According to DFT-PBEsol, chalcopyrite AgInS2 (I-42d) has a formation energy from the elements of -0.4 eV per atom.
At the rev-vdW-DF2 level, Hf5Ti2C3N4 (R3m) (remark: doubtful: it includes the strain energy of another functional's geometry) shows a formation energy from the elements of -1.5 eV per atom.